Computed values

## monoclinic HfSi<sub>2</sub>N<sub>4</sub> (space group Pm)
DFT-LDA results
calculated density: 5.761 g/cm3
average nearest-neighbor distance ⟨d<sub>NN</sub>⟩: 1.766 Å
a: 7.732 Å
b-axis lattice constant: 3.039 Å
unit-cell parameter c: 7.832 Å
β (conventional cell): 114.4 °

## trigonal SnSiGe<sub>2</sub> (space group P3m1), (11-20) surface, 4.1 Å film, hydrogen-capped
DFT-LDA results
CBM depth below vacuum: 3.10 eV

## monoclinic BiSb<sub>3</sub>Te<sub>6</sub> (space group Pm)
PET-MAD-S 1.6+D3(BJ) (machine-learned potential) results
minimum optical phonon frequency ω<sub>min</sub> at the Γ point (imaginary modes negative): 40.47 cm⁻¹

## KMnS2 (space group C2/c), (001) surface, 4.9 Å film
DFT (PBE) results
average nearest-neighbor distance ⟨d<sub>NN</sub>⟩: 2.516 Å
film thickness measured between the outermost atomic centers: 3.773 Å
shortest nearest-neighbor distance: 2.302 Å

## monoclinic V<sub>2</sub>Nb<sub>4</sub>C<sub>3</sub>N<sub>3</sub> (space group C2/m), (100) surface, 4.6 Å film
DFT (PBE) results
electronic density of states near the Fermi level (within about 0.2 eV): 0.537 states/eV per atom

## trigonal SnO<sub>2</sub> (space group P3<sub>2</sub>21), (0001) surface, 6.3 Å film
DFT (PBE) results
CBM depth below vacuum: 6.34 eV
observed: SnO2 (P42/mnm): electron affinity 4.8 eV

## ScInN2 (space group P3m1), (11-20) surface, 5.3 Å film
DFT (PBEsol) results
CBM depth below vacuum: 3.55 eV

## hexagonal PbPdCa (space group P-62m), neutral Ca-on-Pd antisite (Ca<sub>Pd</sub>) (next to 6 Ca and 3 Pb), 27-atom cell
DFT (PBE) results
electronic density of states near the Fermi level (within about 0.4 eV): 0.480 states/eV per atom